First-principles data

We ran PBE on indium metaphosphate (Cc) and found that its electron band mass is 0.62 m_0. When Mg4Zn3O7 (C2/m) is calculated with r²SCAN, the electron band mass is 0.31 m_0.